Calculated properties

With rMS-RPBEl, we obtain for Cd2Al2Se3Te2 [No. 164] (+1.5% biaxial strain parallel to (0001)) a theoretical smallest direct gap of 1.297 eV. Calculations on 2H-LiTaS2 with r²SCAN yield a volume of 15.8 Å³ per atom. With r2SCAN+D3(BJ)-ATM, we obtain for SrSb4O6Br2 [No. 139] (-1.5% biaxial strain parallel to (001)) a theoretical smallest direct gap of 1.085 eV. Calculations on the lanthanum vanadium sulfide LaVS4 [No. 88] with GGA-PBEsol yield a volume of 22.8 Å³ per atom. Calculations on Ge3C2 [No. 119] (at 6 GPa) with vdW-DF-C09 yield a density of states within about 0.2 eV of the Fermi level of 0.311 states/eV per atom. With HSE06@PBE, we obtain for NaSbO3 [No. 63] (+1% strain applied along the [010] axis) a theoretical smallest direct gap of 2.447 eV. When unstrained NaSbO3 (ilmenite, R-3) is measured, the band gap is 3.6 eV. Calculations on the Co-Rh-Ag compound CoRhAg14 [No. 65] with PET-OMat-S (machine-learned potential) yield a volume of 17.2 Å³ per atom. Calculations on CuWO3F2 [P21/m] with CAM-B3LYP yield a magnetic moment of 0.14 μB per atom. Calculations on the iron tin silicide Fe6SnSi [No. 166] with LAK yield a density of states within about 0.2 eV of the Fermi level of 0.544 states/eV per atom, a spin polarisation near the Fermi level of -47.26 % and a largest spin moment on one atom of 2.873 μB. Calculations on the Cu-Zn-Al compound Cu5Zn2Al [No. 139] with GGA-PBEsol yield a density of states within about 0.2 eV of the Fermi level of 0.270 states/eV per atom. With r2SCAN+rVV10, we obtain for C4H12Cl2CoN20 [No. 104] (at 16 GPa) a largest spin moment on one atom of 0.852 μB. Calculations on the lithium indium gallium telluride Li2InGaTe4 [No. 121] with PET-OMat-S (machine-learned potential) yield a volume of 32.1 Å³ per atom. With HSE, we obtain for CaPt2ZnGa [P4/nmm] a bulk modulus of 110 GPa. With HSE, we obtain for In2Al5P5Sb2 [No. 160] a theoretical band gap of 0.89 eV. With r2SCAN+D3(BJ), we obtain for the W-Ru-Ti compound WRu6Ti5 [No. 65] a volume of 14.3 Å³ per atom. With HSE, we obtain for the Mg-Ag compound Mg5Ag3 [No. 65] (remark: doubtful: it includes the strain energy of another functional's geometry) a formation energy of -0.17 eV per atom. Calculations on Rb4Te3Se [No. 6] (same cell size and shape as Cs4Te3Se) with HSE yield an onset of strong absorption (10 per μm) of 2.284 eV, a reflectance at 589 nm of 19.22 %, a refractive index at 589 nm of 2.557, an extinction coefficient at 589 nm of 0.092, a refractive index at 193 nm of 1.701 and an extinction coefficient at 193 nm of 1.521. With AM05, we obtain for the copper cadmium tin telluride Cu2CdSnTe4 [No. 25] (remark: doubtful: it includes the strain energy of another functional's geometry) a formation energy of -0.16 eV per atom. With G0W0+BSE, we obtain for Ne [No. 229] a binding energy of the lowest direct exciton of 3.996 eV, an energy of the lowest bright exciton of 15.62 eV and a refractive index at 589 nm with excitons of 1.127. Measurements on Ne (solid, Fm-3m) find an exciton binding energy of 4.1 eV (single crystal, n=1 Frenkel exciton). With MEAM (force field), we obtain for Fe5CoNi [Cm] a bulk modulus of 186 GPa. With r²SCAN, we obtain for the barium cadmium telluride Ba2CdTe3 [No. 62] a theoretical smallest direct gap of 1.858 eV. Calculations on the indium lead carbide In2PbC [No. 194] with PET-OMAD-S (machine-learned potential) yield a formation energy of 0.68 eV per atom. Calculations on the Mn-Ir-Ga compound Mn3Ir4Ga [No. 47] (-2.4% biaxial strain parallel to (001)) with HSE yield a theoretical band gap of 0.00 eV. Calculations on Pb4Sn3S6Se [Cm] (-2% uniaxial strain along [010]) with SG4 yield an energy relative to the unstrained cell of 1.906 meV/atom and a uniaxial stress, positive in tension of -1.187 GPa.